Computed values

crystal, symmetry, system, method, result
Cs3NbO8, No. 121, -, HSE06 hybrid DFT, calculated min. direct gap 4.808 eV; Voigt–Reuss–Hill shear modulus 10.46 GPa; Young's modulus (Voigt–Reuss–Hill average) 27.67 GPa; second-order elastic constant C11 56.87 GPa; second-order elastic constant C12 18.41 GPa; second-order elastic constant C13 15.08 GPa
Cs2AuSb, Cmcm, -, r2SCAN meta-GGA, calculated min. direct gap 1.462 eV
C6H8N3O5Re, No. 2, -, HSE06+D3(BJ), calculated min. direct gap 4.464 eV
Pb3MgS4, P4/mmm, +2% biaxial strain in the (001) plane, SCAN0, calculated min. direct gap 1.768 eV